First-principles data

TiTaNbC3 in P3m1 by r2SCAN → density of states within about 0.2 eV of the Fermi energy 0.310 states/eV per atom
HfTiSi6O16 in C2 by PBEsol → calculated E_g 4.5 eV
germanium-III, neutral interstitial F, vs. pure elements, 24 atoms/cell by PBE → defect formation energy -2.0 eV
CsRb3 in Fm-3m, (110)-oriented surface, 16.0-Å-thick slab by revPBE → WF 2.1 eV
WMoSe4 in P-6m2, vanadium substituting for Mo, biaxial ε_∥ = -1.6% on (0001), doping level 1/4 by PBE+D3(BJ) → unit-cell edge length a 3.227 Å, lattice parameter c 12.71 Å, average distance from the dopant site to its 6 nearest neighbors 2.469 Å, change in average atomic volume -0.888 %
HfTa2C3 in P-3m1, neutral missing Ta atom, vs. pure elements, 24 atoms/cell by LDA (remark: doubtful: it includes the strain energy of another functional's geometry) → defect formation energy 6.4 eV
Sn3SiO8 in R-3, neutral Sn vacancy, 24-atom cell by PBEsol (remark: doubtful) → total spin moment m_s of the cell 0.095 μB, largest on-site spin moment 0.033 μB
In2SeS in R3m, free-standing 2D crystal, 4L by HSE06@PBE → calculated minimum vertical band gap 1.387 eV